{"formula": "Pt5Zn", "sg": "P4/mmm, No. 123", "xc": "HSE06", "mean atomic volume [Å3/atom]": 15}
{"formula": "FrLiHgSe2", "sg": "I-4m2, No. 119", "xc": "PET-MAD-S 1.6 (machine-learned potential)", "Voigt–Reuss–Hill shear modulus [GPa]": 14.74, "Hill-averaged Young's modulus [GPa]": 36.88, "elastic stiffness constant C11 [GPa]": 49.02, "elastic stiffness constant C12 [GPa]": 8.77, "elastic stiffness constant C13 [GPa]": 15.07, "elastic stiffness constant C33 [GPa]": 46.85}
{"formula": "Pd2AuTe6", "sg": "P-31m", "case": "P-31m order with 33% unlike pairs", "xc": "r2SCAN", "average DOS within approximately ±0.4 eV of the Fermi level [states/eV per atom]": 0.506, "energy relative to the P-31m ordering with 67% unlike pairs [meV atom⁻¹]": 6.487}
{"formula": "BeCN2", "sg": "I-42d, No. 122", "case": "biaxially strained by -0.75% in the (001) plane", "xc": "mBEEF", "effective mass of electrons [m₀]": 0.93}
{"formula": "monoclinic hafnium dioxide", "sg": "P21/c, No. 14", "case": "strained +4.5% in shear between [010] and [001]", "xc": "PBEsol", "E_strained − E_unstrained [meV atom⁻¹]": 7.381, "stress in shear [GPa]": 4.607}
{"formula": "TaPd", "sg": "P4/mmm, No. 123", "xc": "HSE06", "calculated bandgap energy [eV]": 0.0}
{"formula": "C4H12Br6O4Ta2", "sg": "P-1, No. 2", "case": "under 1 GPa", "xc": "HSE06+D3(BJ)", "remark": "doubtful", "hole conductivity effective mass (directional harmonic mean) [m₀]": 4.252}
{"formula": "ZrSi2", "sg": "Cmcm", "experimental value": "refractive index = 3.544", "xc": "r2SCAN", "reflectance at 589 nm [%]": 52.07, "589 nm refractive index": 4.276, "imaginary part of the refractive index at 589 nm": 2.801, "193 nm refractive index": 1.688, "imaginary part of the refractive index at 193 nm": 2.982}
{"formula": "Mn2FeAs", "sg": "F-43m, No. 216", "case": "+1% strain applied along the [111] axis", "xc": "r2SCAN", "remark": "doubtful", "net spin moment [μB per atom]": 0.8}
{"formula": "HfZr7", "sg": "Immm", "case": "-1.2% biaxial strain in the (100) plane", "xc": "SCAN+rVV10", "calculated bandgap energy [eV]": 0.0}
{"formula": "CaZnSiGeN4", "sg": "I-4", "case": "+2% biaxial strain in the (001) plane, other dimensions held", "xc": "PBEsol", "E_strained − E_unstrained [meV atom⁻¹]": 9.785, "average in-plane normal stress (+ tensile, − compressive) [GPa]": 6.851}
{"formula": "HfZrSnSe6", "sg": "R-3, No. 148", "case": "R-3 ordered phase, 100% dissimilar pairs", "xc": "r²SCAN+D3(BJ)", "energy difference ΔE with respect to the R3 ordered configuration [meV atom⁻¹]": 0.098}
{"formula": "PdGa2F8", "sg": "C2/m, No. 12", "xc": "r²SCAN+rVV10", "mean atomic volume [Å3/atom]": 11}
{"formula": "ZrTeS2", "sg": "Pm, No. 6", "xc": "rev-vdW-DF2", "average DOS within approximately ±0.2 eV of the Fermi level [states/eV per atom]": 0.172}
{"formula": "ordered Y3RhAl2.5In0.5Ge2", "sg": "Amm2, No. 38", "xc": "SevenNet-l3i5 (machine-learned potential)", "E_form [eV atom⁻¹]": -0.9}
{"formula": "ReCoIn", "sg": "I4mm", "xc": "HSE06", "calculated bandgap energy [eV]": 0.0}